Calculated properties

| compound | symmetry | theory | result |
|---|---|---|---|
| Hg3TeS2F6 | P-3m1 | r2SCAN+rVV10 shifted to the HSE06 gap | refractive index perpendicular to the c axis at 589 nm 2.42; n (E ∥ c, λ = 589 nm) 1.94 |
| CuS2Cl | P21/c | r2SCAN+rVV10 shifted to the HSE06 gap | refractive index along c* at a wavelength of 589 nm 2.59; refractive index for 589 nm light polarised parallel to the b-axis 3.49; index of refraction along a at a wavelength of 589 nm 4.61 |
| C7H3N2O6Rb | C2/c | r2SCAN+rVV10 shifted to the HSE06 gap | refractive index n at 29° from [100] (λ = 589 nm) 1.47; refractive index for 589 nm light polarised parallel to the b-axis 1.94; refractive index (589 nm, 19° from c) 1.95 |
| C15H20N2O | Cc | r2SCAN+rVV10 shifted to the HSE06 gap | refractive index for 589 nm light polarised parallel to the b-axis 1.67; RI at 589 nm (close to the ab-plane normal) 1.78; refractive index n at 4° from [100] (λ = 589 nm) 1.85 |
| LaBiO2S | P3m1 | r2SCAN shifted to the HSE06 gap + SOC | refractive index perpendicular to the c axis at 589 nm 2.76; n (E ∥ c, λ = 589 nm) 2.81 |
| K2Tl3Br5 | C2/m | r2SCAN+rVV10 shifted to the HSE06 gap | refractive index for 589 nm light polarised parallel to the b-axis 1.96; RI at 589 nm (close to the ab-plane normal) 2.07; refractive index n at 5° from [100] (λ = 589 nm) 2.13 |
| alpha-NaFeO2-type KErSe2 | - | r2SCAN+rVV10 shifted to the HSE06 gap | refractive index perpendicular to the c axis at 589 nm 2.45; n (E ∥ c, λ = 589 nm) 2.29 |
| SrSnS2 | Cm | r2SCAN+rVV10 shifted to the HSE06 gap | refractive index (589 nm, 43° from c) 3.39; refractive index n at 38° from [100] (λ = 589 nm) 3.54; refractive index for 589 nm light polarised parallel to the b-axis 3.95 |
| Cs4TeS | P4/mmm | r2SCAN+rVV10 shifted to the HSE06 gap | refractive index perpendicular to the c axis at 589 nm 2.00; n (E ∥ c, λ = 589 nm) 2.02 |
| C2H9GeNO | Pnma | r2SCAN+rVV10 shifted to the HSE06 gap | index of refraction along a at a wavelength of 589 nm 1.62; refractive index for 589 nm light polarised parallel to the b-axis 1.60; n (E ∥ c, λ = 589 nm) 1.66 |
| BaNb2O6 | P-31m | r2SCAN shifted to the HSE06 gap | refractive index perpendicular to the c axis at 589 nm 2.08; n (E ∥ c, λ = 589 nm) 1.99 |
| CaY2Se2S2 | P2/m | r2SCAN+rVV10 shifted to the HSE06 gap | refractive index along c* at a wavelength of 589 nm 2.44; refractive index for 589 nm light polarised parallel to the b-axis 2.53; index of refraction along a at a wavelength of 589 nm 2.54 |
| CsTlRuCl6 | P312 | r2SCAN+rVV10 shifted to the HSE06 gap | refractive index perpendicular to the c axis at 589 nm 0.09; n (E ∥ c, λ = 589 nm) 1.91 |
| Tl2PbI2Cl2 | I4/mmm | r2SCAN shifted to the HSE06 gap + SOC | refractive index perpendicular to the c axis at 589 nm 2.54; n (E ∥ c, λ = 589 nm) 2.94 |
| UO3 | P212121 | r2SCAN shifted to the HSE06 gap + SOC | index of refraction along a at a wavelength of 589 nm 2.35; refractive index for 589 nm light polarised parallel to the b-axis 2.43; n (E ∥ c, λ = 589 nm) 2.31 |
| Cs2RbGaBi2 | Ibam | r2SCAN+rVV10 shifted to the HSE06 gap | index of refraction along a at a wavelength of 589 nm 3.39; refractive index for 589 nm light polarised parallel to the b-axis 3.06; n (E ∥ c, λ = 589 nm) 3.56 |